According to LAK ΔSCF on r2SCAN geometries, an In atom (neighbours O at 2.09, 2.09, 2.14 and 2.30 Å; H at 1.84 Å; nearest metal Ga at 3.14 Å; 1.84 Å from the defect) at an O vacancy holding one H (charge -1; as H on metal; the missing O was bonded to 1 In, 2 Ga and 1 Zn; nearest metals Ga at 2.0 Å, Zn at 2.0 Å, Ga at 2.2 Å, In at 2.4 Å and Zn at 3.3 Å) in glassy InGaZnO<sub>4</sub> (remark: not checked against measurements; a learned potential made the glass; it may ionize in a larger cell; metals trap two of the electrons, and in HSE06 such forms are almost never as stable as charge +1; without the cell's charged background, about 0.2 eV higher per unit of positive charge) has a XPS chemical shift ΔE<sub>b</sub> of the In 3d level relative to its mean in the defect-free film of -0.46 eV. At the transition-state theory on optB88-vdW//r2SCAN+rVV10 level, the reaction N-H* + Ru(EtCp)2 → N-Ru(EtCp)* + EtCpH (Ru(EtCp)2 = bis(ethylcyclopentadienyl)ruthenium) on AlN(0001) with a mixed 3:1 NH<sub>2</sub>:NH<sub>3</sub> termination, one group on every top Al atom (1.00 nm² cell, gas at 10 Pa) (remark: r2SCAN+rVV10 missed its lab check on sticking probabilities; a lower path may exist; crowded by its periodic images; the polar slab has an unscreened field) shows a common logarithm of the net per-site reaction rate in s⁻¹ at 150 °C, competition from other reactions ignored of -28.2, a common logarithm of the net per-site reaction rate in s⁻¹ at 250 °C, competition from other reactions ignored of -23.0, a common logarithm of the net per-site reaction rate in s⁻¹ at 350 °C, competition from other reactions ignored of -19.3 and a common logarithm of the net per-site reaction rate in s⁻¹ at 450 °C, competition from other reactions ignored of -16.7. According to RPBE//rev-vdW-DF2, the dissociation of adsorbed CH<sub>3</sub>OH into adsorbed CH<sub>2</sub>OH and H on Mo/N-terminated β-Mo<sub>2</sub>N(001) has an activation energy from the adsorbed reactant of 1.05 eV and a transition-state energy referenced to the vapor-phase reactant of 0.72 eV. At the r2SCAN+rVV10 level, dual cation-doped m-HfO<sub>2</sub> (P21/c) with La on 6.25% and Sc on 6.25% of cation sites and charge-compensating vacancies on 3.12% of O sites (stress-free, one quasi-random Hf28La2Sc2O62 cell) shows an effective CN of O of 3.3 and an average bond distance of O to its bonded neighbors of 2.129 angstrom. According to LAK on r2SCAN geometries, a Zn atom (bonded to 4 O; 3.79 Å from the defect) at interstitial H (charge -1; as H on metal; nearest metals In at 1.9 Å, In at 2.0 Å, In at 2.7 Å, Zn at 2.9 Å and In at 3.2 Å) in In-Ga-Zn oxide (amorphous, 3:1:1 metal atomic ratio) (remark: such values missed their lab check; a learned potential made the glass; usually not the lowest form at this charge; includes a lasting rearrangement of the glass) has a ⁶⁷Zn NMR quadrupolar coupling parameter C_Q of 22.0 MHz. According to ωB97M-V//r2SCAN+rVV10, the reaction O-H* + Hf(NMe2)4 → O-Hf(NMe2)3* + HNMe2 (Hf(NMe2)4 = tetrakis(dimethylamido)hafnium) at a full inhibitor layer of methoxytrimethylsilane (bound by SiMe3(OMe) + H* → SiC3H9* + CH4O; 2.5 per nm²) on amorphous HfO<sub>2</sub> with 6.7 OH/nm² (1.19 nm² cell) (remark: not checked against measurements; a surface atom is drawn up, over an unknown barrier; one patch of a glass that a learned potential made; the top may be a constrained point on the way into the layer) has an E<sub>TS</sub> relative to the separated reactants of 0.65 eV, a barrier height measured from the adsorbed state of 1.70 eV and a change in transition-state energy due to the inhibitor (inhibited − uninhibited, most favorable site on each) of 2.78 eV. At the RPBE//rev-vdW-DF2 level, a layer of PhEt(ads) on Ru(0001) (1.59 nm² cell, PhEt: ethylbenzene) (remark: not checked against measurements) shows an adsorption energy per adsorbate averaged over the adlayer, 0.6 per square nanometre, negative if bound of -0.54 eV, an adsorption energy per adsorbate averaged over the adlayer, 1.3 per square nanometre, negative if bound of -0.38 eV, an adsorption energy per adsorbate averaged over the adlayer, 1.9 per square nanometre, negative if bound of -0.16 eV and an adsorption energy per adsorbate averaged over the adlayer, 2.5 per square nanometre, negative if bound of 0.25 eV. According to PBEsol on HSE06 geometries, a H interstitial paired with a missing Si atom in low quartz (SiO<sub>2</sub>) (charge +1, spin 1, about C1 symmetry, nucleus: Si with 4 O at 1.58 to 1.69 Å, 3.9 Å from the atom with the most spin) has a Voronoi atomic spin population ρ of 0.001 electrons. According to harmonic transition-state theory on optB88-vdW//rev-vdW-DF2, CH<sub>3</sub>CH<sub>2</sub>CH<sub>2</sub>C(a) → CH<sub>3</sub>CH<sub>2</sub>CHC(a) + H(a) on Al<sub>3</sub>Sc(111)-Al/Sc (remark: the same calculation in rev-vdW-DF2 missed its lab check on barriers) has a decadic logarithm of the forward rate coefficient in s⁻¹ at 200 °C of 8.8, a decadic logarithm of the forward rate coefficient in s⁻¹ at 300 °C of 9.6, a decadic logarithm of the forward rate coefficient in s⁻¹ at 400 °C of 10.2 and a log10 of the reverse rate constant in s⁻¹ at 300 °C, per site at unit coverages of 5.7. According to transition-state theory on ωB97M-V//r2SCAN+rVV10, the reaction SiMe3(NEt2) → SiMe3* + NEt2* (SiMe3(NEt2) = (diethylamino)trimethylsilane) on amorphous Al<sub>2</sub>O<sub>3</sub> with 7.2 OH/nm² (1.11 nm² cell, gas at 10 Pa) (remark: r2SCAN+rVV10 missed its lab check on sticking probabilities; one patch of a glass that a learned potential made; the slab has a lower form; with estimated vibrations) has a log10 of the forward rate constant from the adsorbed state (s⁻¹) at 250 °C of -3.7. According to r2SCAN on HSE06 geometries, Au on Si's site next to interstitial H in diamond cubic Si (space group Fd-3m) (charge -1, spin 1/2, about C1 symmetry, nucleus: Si with 3 Si at 2.32 to 2.35 Å, 1 Au at 2.45 Å and 1 H at 2.62 Å, with the most spin) (remark: the isotropic part lacks core polarization) has an isotropic hyperfine constant a(²⁹Si) of -110 MHz and an anisotropic ²⁹Si hyperfine constant b (A∥ = a + 2b) of -25.7 MHz. At the ωB97M-V/C-PCM//B3LYP-D4 level, Si-Ge bond breaking by H2O in the water-solvated SiH<sub>2</sub>(OH)-GeH<sub>3</sub> cluster model of SiGe (3 further explicit waters, in pure water, associative path) (remark: this method missed its lab check; in ωB97M-V/SMD it lies below a neighboring minimum, so is no barrier from that side) shows a Gibbs free energy of the first transition state (Si-O bond formation and 2 H transfers) relative to the separated reactants at 25 °C of 84.8 kJ/mol and a Gibbs energy of the Si–Ge cleavage transition state (TS2) at 25 °C measured from the reactants at infinite separation of 88.0 kJ/mol. At the ωB97M-V/C-PCM//B3LYP-D4 with no outer waters level, the aqueous equilibrium [TiO(OH)4]²⁻ + H4SiO4 ⇌ [Ti(H3SiO4)(OH)5]²⁻ (ligand, in any protonation state: silicate) (remark: not checked against measurements, and ωB97M-V/SMD's mean absolute error on binding constants is 8.1 log units) shows a logarithm of the equilibrium constant (log_10 K) at 25 °C of 7.5. According to r2SCAN ΔSCF, a Ga atom (neighbours O at 1.83, 1.84, 1.93, 1.96 and 2.20 Å; nearest metal Ga at 3.01 Å; 2.26 Å from the defect) at interstitial H (charge +1; as a hydroxyl; nearest metals Ga at 2.3 Å, Zn at 2.4 Å, Ga at 2.5 Å, Zn at 2.7 Å and Ga at 2.9 Å) in In-Ga-Zn oxide (amorphous, 1:2:1 metal atomic ratio) (remark: not checked against measurements; a learned potential made the glass; without the cell's charged background, about 0.2 eV higher per unit of positive charge) has a XPS chemical shift ΔE<sub>b</sub> of the Ga 2p level relative to its mean in the defect-free film of 0.20 eV. According to CCSD(T)//PBE0-D3(BJ), the gas-phase reaction InMe2(tBu) → InMe2 + tBu (remark: not checked against measurements) has a bond-breaking enthalpy at 298 K of 222.9 kJ/mol. At the r2SCAN meta-GGA level, interstitial Ir in β-Si3N4 (space group P63/m) (in its lowest form at each charge) (remark: not checked against measurements) shows a defect relaxation volume in charge state -1 at E<sub>F</sub> = E<sub>VBM</sub> of 5.2 Å³, a relaxation volume (charge state -1, electron reservoir at the CBM) of 2.9 Å³, a formation energy shift per percent of tensile biaxial (001) strain, q = -1, at E<sub>F</sub> = E<sub>V</sub> of -63 meV/%, a strain derivative of the defect formation energy for uniaxial stress along [100] (tensile strain positive), charge state -1, E<sub>F</sub> at the VBM, minimum over defect orientations of -171 meV/% and a maximum strain derivative of the defect formation energy over orientations, uniaxial tension along [100], charge state -1, Fermi level at the VBM of 113 meV/%. According to transition-state theory on PBE0-D3(BJ), the gas-phase reaction TaH5 + HF → TaH4F + H2 (remark: not checked against measurements; the reactants first form a complex; the barrier from the reactants' complex may be much higher; at the collision or kT/h limit) has a log10 of the pseudo-first-order rate coefficient (s⁻¹) at 200 °C under 100 Pa of the co-reactant of 7.0 and a log10 of the pseudo-first-order rate coefficient (s⁻¹) at 300 °C under 100 Pa of the co-reactant of 6.9. At the r2SCAN-D4//PBE0-D3(BJ) level, the gas-phase reaction Rh(iPr-amd)(chd) + H2 → RhH(chd) + HiPr-amd (chd: 1,3-cyclohexadiene, iPr-amd: N,N'-diisopropylacetamidinato) (remark: not checked against measurements; the saddle lies below the separated products; oxidative addition wasn't searched) shows a one-step barrier height in enthalpy at 298 K with respect to the free reactants of 42.5 kJ/mol. At the LAK with a full core hole on r2SCAN geometries level, an O atom (neighbours Zn at 1.95 Å (which has 4 O), In at 2.09 Å (6 O), In at 2.16 Å (6 O), In at 2.26 Å (6 O)) in amorphous In-Ga-Zn oxide (In:Ga:Zn = 2:1:2) (defect-free, quenched sample 2, 1 eV broadening, energy scale calibrated to ZnO's measured peak) (remark: not checked against measurements; a learned potential made the glass) shows an oxygen K-edge photoabsorption cross section at peak 1 of 2 of 1.02 Mb and an absolute height of the 2nd of 2 peaks in the oxygen K-edge absorption spectrum of 0.85 Mb. At the PBEsol + non-self-consistent spin-orbit coupling on rescaled r2SCAN geometries level, a freestanding 0.73-nm-thick (110)-oriented thin film of Ag (space group Fm-3m, no. 225) (5 atomic layers, 300 K, current along [001]) (remark: not checked against measurements) shows a ballistic conductance per width G/W at -0.2 eV relative to the Fermi level of 7.17 G₀/nm, a ballistic conductance per width G/W at -0.1 eV relative to the Fermi level of 7.35 G₀/nm, a ballistic conductance per width G/W at +0.1 eV relative to the Fermi level of 7.66 G₀/nm and a ballistic conductance per width G/W at +0.2 eV relative to the Fermi level of 7.67 G₀/nm. According to PBEsol + dilute-defect thermodynamics with r2SCAN vibrations, Al on the Os site in Os<sub>2</sub>Al<sub>3</sub> (space group I4/mmm, no. 139) (remark: not checked against measurements; uses lower magnetic states in which it wasn't relaxed) has a log10 c<sub>eq</sub> (per lattice site) at 400 °C, stoichiometric composition of -11.0, a base-10 logarithm of the equilibrium number of defects per lattice site at 400 °C in off-stoichiometric material with 0.2 at.% excess aluminum of -2.7 and a base-10 logarithm of the equilibrium number of defects per lattice site at 400 °C in off-stoichiometric material with 0.2 at.% excess osmium of -19.4. At the r2SCAN-D4/SMD//B3LYP-D4 with no outer waters level, the aqueous conversion of [Cu(C2HO4)(H2O)2] (roughly seesaw, singlet, ligand bound by 2 carboxyl O, protonated at carboxyl O) to [Cu(C2HO4)(H2O)2] (T-shaped, singlet, ligand bound by 1 carboxyl O, protonated at carboxyl O) (ligand, in any protonation state: oxalate) (remark: not checked against measurements) shows a standard Gibbs energy change (ΔG°, 25 °C) of 4.3 kJ/mol. At the LC-ωPBE-D3(BJ)/SMD//B3LYP-D4 level, the aqueous cleavage of the Hf-N bond of Hf(NH2)3-NHHf(NH2)3 (a cluster model of a nitrogen-rich nitride of Hf) by HF2⁻ (3 further explicit waters, etchant at 1 mol/L, an alternative to the lowest path found, a path on which the metal first binds the new group) (remark: this method missed its lab check; the metal has fewer neighbors than in many solids, so may react far more easily than its film; the metal may hold too few waters; ωB97M-V's barriers on metals are below measured ones; forms with a further bridge, which can be much lower, were left out) shows a largest free energy barrier at 25 °C measured from the reactants or any preceding minimum of 47.6 kJ/mol. At the ωB97M-V/C-PCM//B3LYP-D4 level, AcOOH-mediated oxidation of the silicon model compound SiF<sub>3</sub>–SiH<sub>3</sub> at its Si–Si bond in water (3 further explicit waters, etchant at 1 mol/L, multistep oxidation) (remark: this method missed its lab check; the change with temperature is unreliable) shows a decadic logarithm of the Eyring–Polanyi rate per bond in s⁻¹ at 80 °C with etchant at 1 mol dm⁻³ of 2.0. At the LAK on r2SCAN geometries level, an O vacancy (charge +1; the missing O was bonded to 1 In and 2 Zn; nearest metals In at 2.0 Å, Zn at 2.5 Å, Zn at 2.9 Å, Zn at 2.9 Å and Zn at 3.0 Å) in amorphous In-Ga-Zn oxide (In:Ga:Zn = 1:3:6) (remark: not checked against measurements; a learned potential made the glass; it may ionize in a larger cell; this form is never the stable one in HSE06) shows an rms EPR linewidth ΔB<sub>rms</sub> (whole pattern, In, Ga and H hyperfine structure) of 602.5 mT, an rms width of the whole ESR spectrum from In, Ga and H hyperfine coupling with the dominant nucleus omitted of 24.0 mT and a spin participation number divided by the number of atoms in the cell (N ≈ 150) of 0.034. At the r2SCAN-D4/SMD//B3LYP-D4 level, the aqueous oxidation of the Ga-P bond of GaCl2(H2O)-PH2 (a cluster model of GaP) by Br2 (3 further explicit waters, etchant at 1 mol/L, multistep oxidation) (remark: this method missed its lab check; the change with temperature is unreliable; the metal has fewer neighbors than in many solids, so may react far more easily than its film; the metal may hold too few waters; ωB97M-V's barriers on metals are below measured ones) shows a decadic logarithm of the Eyring–Polanyi rate per bond in s⁻¹ at 80 °C with etchant at 1 mol dm⁻³ of 10.6. At the r2SCAN+rVV10 level, a rock-salt MgO supercell with 1 of its 16 Mg atoms replaced by Be ((111) film at -2% biaxial strain, space group Cm, pseudocubic axes a ≤ b ≤ c) (remark: this method missed its lab check; r2SCAN+rVV10 missed a lab check of how strain shifts anatase's soft mode) shows a soft-mode frequency along the a axis of 428 cm-1, a soft phonon frequency for polarization along b of 428 cm-1, a soft-mode frequency ω<sub>s</sub> in the c direction of 389 cm-1, a Δε<sub>soft</sub>/ε<sub>ion</sub> along a of 0.18, a Δε<sub>soft</sub>/ε<sub>ion</sub> along b of 0.18 and a relative contribution of the soft mode to the lattice dielectric constant along c of 0.14. At the ωB97X-D3(BJ) level, gaseous ScCl3(C2H4) (name: trichloro(ethylene)scandium) shows a ZPE of 1.557 eV. At the transition-state theory on ωB97M-V//r2SCAN+rVV10 level, the reaction O-H* + MoOF4 → O-MoOF3* + HF on hydroxylated monoclinic ZrO2(-111), with 4.5 bridging OH per nm² (1.33 nm² cell, gas at 10 Pa) (remark: not checked against measurements; other bonds change too) shows an Arrhenius activation energy for desorption of the gaseous product at 250 °C of 0.80 eV and a log10 k<sub>des</sub> (k<sub>des</sub> in s⁻¹) for the gaseous product at 250 °C of 8.1. According to PBEsol ΔSCF on r2SCAN+rVV10 geometries, a C atom (in C2H6Al; bonded to 3 H and Al, and to Mo of the surface) of the adsorbed product of the step AlMe3 → AlMe2* + Me* on adsorbate-free Mo (110) facet (coverage 0.89 per nm²) (remark: not checked against measurements; the product may have lower forms) has a ΔBE(C 1s) vs. C bonded to 3 H and Al in AlMe3(g) (adsorbate-free surface work function added) of -1.25 eV. According to r2SCAN+rVV10, a single Na atom on free-standing graphene with a single C vacancy (biaxial tension, 2%) (remark: not checked against measurements; the saddle is unconfirmed; assumes that the spin changes freely) has an activation energy for penetration of the sheet from the site where it lands of 4.95 eV. According to DFT (PBEsol), wurtzite-type Al<sub>0.75</sub>Sc<sub>0.25</sub>N with yttrium substituted on 8.33% of the cation sites ((0001) film at -2% biaxial strain, one quasi-random Al32Sc12Y4N48 cell, single domain) (remark: the same calculation in r2SCAN+rVV10 missed its lab check) has a piezoelectric modulus d<sub>33</sub>,f of a laterally clamped film along the surface normal of 8.17 pm/V.